DFT results

We ran ωB97M-V with measured sublimation enthalpies on the balanced reaction MoF<sub>6</sub>(g) + 2 Al(CH<sub>3</sub>)<sub>3</sub>(g) ⟶ Mo(s) + 3 C<sub>2</sub>H<sub>6</sub>(g) + 2 AlF<sub>3</sub>(g) (remark: this method missed its lab check) and found that its ΔH_298K for the reaction is -9.57 eV. We ran r²SCAN+rVV10 on a single Hf adatom at a close-packed step of Cu(100) (remark: the adatom is metastable, as it's lower once it enters or rearranges the surface) and found that its shortest distance to an Cu atom at the bottom of the step is 2.54 angstrom, its q<sub>Bader</sub> at the step foot is 1.25 e and its Hirshfeld spin moment, absolute value, at the step's foot is 0.00 Bohr magnetons.